DFT results

- Lu<sub>5</sub>Co<sub>4</sub>Ge<sub>10</sub> [P4/mbm]: r2SCAN mean atomic volume 17.0 A^3/atom
- Cs2La2CeSe6 (cesium lanthanum cerium selenide) [C2/m, monoclinic]: r2SCAN+rVV10 mean atomic volume 37.7 A^3/atom
- abhurite (Sn<sub>21</sub>O<sub>6</sub>(OH)<sub>14</sub>Cl<sub>16</sub>): r2SCAN shifted to the HSE06 gap index of refraction at 589 nm for light polarized perpendicular to the c-axis 2.15, refractive index n in the crystallographic c direction at λ = 589 nm 2.29
- Mg<sub>6</sub>PdZn<sub>5</sub> [P2/m]: r2SCAN stiffness coefficient c<sub>11</sub> 92.1 GPa, stiffness coefficient c<sub>12</sub> 73.0 GPa, stiffness coefficient c<sub>13</sub> 20.6 GPa, stiffness coefficient c<sub>22</sub> 70.2 GPa, stiffness coefficient c<sub>23</sub> 53.7 GPa, stiffness coefficient c<sub>33</sub> 121 GPa
- YFe2B2 [I4/mmm]: r2SCAN (remark: metallic, and in good metals electrons carry most of the heat) B/G 1.63, longitudinal wave velocity 6.45 km s⁻¹, sound velocity v<sub>T</sub> (shear mode) 3.75 km s⁻¹, Debye-averaged speed of sound 4.16 km s⁻¹, θ<sub>D</sub> 542 K, theoretical minimum κ<sub>L</sub> 1.5 W m⁻¹ K⁻¹
- C<sub>16</sub>H<sub>12</sub>Cl<sub>2</sub>F<sub>2</sub>N<sub>2</sub> [P2<sub>1</sub>/c]: r2SCAN+rVV10 N-site V<sub>zz</sub> -9.49 ×10²¹ V/m², N quadrupolar asymmetry parameter η<sub>Q</sub> 0.31, modulus of the nitrogen nuclear quadrupole coupling e²Qq/h 4.69 MHz, highest NQR transition frequency for N 3.88 MHz, Cl-site V<sub>zz</sub> 36.0 ×10²¹ V/m², Cl quadrupolar asymmetry parameter η<sub>Q</sub> 0.15
- CuMgTi(PO<sub>4</sub>)<sub>3</sub> [R3c]: r2SCAN nearest-neighbour bond length d(P–O) 1.51 Å, nearest-neighbour bond length d(Ti–O) 1.86 Å, nearest-neighbour bond length d(Cu–O) 1.91 Å, nearest-neighbour bond length d(Mg–O) 2.09 Å
- Sr<sub>6</sub>Bi<sub>3</sub>Sb [P2<sub>1</sub>/c]: r2SCAN+rVV10 mean Bader basin volume V<sub>Bader</sub> of Sr 24.7 Å³, mean Bader basin volume V<sub>Bader</sub> of Bi 71.1 Å³, mean Bader basin volume V<sub>Bader</sub> of Sb 63.3 Å³
- Ni<sub>3</sub>Rh<sub>2</sub>Cu [Fddd]: r2SCAN calculated band gap 0.00 eV
- HF [Cmcm]: r2SCAN+rVV10 enthalpy of formation -1.63 eV/atom
- BiPuO<sub>4</sub> [I4<sub>1</sub>/amd]: r2SCAN+U m(Bi) -0.04 μB, m(Pu) 3.41 μB, m(O) -0.15 μB
- YAg3Co4O12 [Im-3]: r2SCAN+U shifted to the HSE06 gap n<sub>∞</sub> 2.78, electronic dielectric constant 7.70, n at 589 nm 3.04, direct optical absorption onset E<sub>onset</sub> at 1 μm⁻¹ 2.76 eV, calculated onset energy in excess of the band gap E<sub>g</sub> 0.16 eV, direct optical absorption onset E<sub>onset</sub> at 10 μm⁻¹ 3.06 eV
- Y<sub>5</sub>Ga<sub>2</sub>Sb<sub>2</sub> [Cmce]: r2SCAN+rVV10 ρλ product along the least favorable axis 122 ×10⁻¹⁶ Ω m², spin polarisation of the current 80 %
- MnRh<sub>2</sub>Ga<sub>3</sub> [P4/mmm]: r2SCAN relative change in magnetic moment per unit volumetric strain, (dM/M)/(dV/V) 1.38, bulk modulus B 151 GPa
- Tl<sub>2</sub>Sc<sub>2</sub>NpS<sub>6</sub> [C2/m]: r2SCAN+rVV10 Tl-site V<sub>zz</sub> -8.69 ×10²¹ V/m², Tl quadrupolar asymmetry parameter η<sub>Q</sub> 0.07, Sc-site V<sub>zz</sub> 0.45 ×10²¹ V/m², Sc quadrupolar asymmetry parameter η<sub>Q</sub> 0.45, modulus of the scandium nuclear quadrupole coupling e²Qq/h 2.40 MHz, highest NQR transition frequency for Sc 0.504 MHz
- MgAgAu<sub>14</sub> [P4/mmm]: r2SCAN density of states at the Fermi energy including spin-orbit interaction 0.29 per eV per atom